Measurements on CoCl2 (R-3m) find a cohesive energy of 3.42 eV per atom (heats of formation). Measurements on CoCl2 (hexagonal, R-3m) find a density of 3.36 g/cm³ (298 K). According to r2SCAN+rVV10, CoCl2 [I-42d, tetragonal] has a mass density of 3.04 g cm⁻³ and a cohesive energy of 3.56 eV/atom.

According to r2SCAN+U, BiCoO5As [P-1, triclinic] has a mass density of 6.56 g cm⁻³ and an energy relative to the most stable decomposition products of -16 meV atom⁻¹.